- MnU₄N₈ in P4/mmm, #123: r2SCAN formation energy -1.46 eV/atom
- Ni3CuGa3Al in R3: r2SCAN formation energy -0.38 eV/atom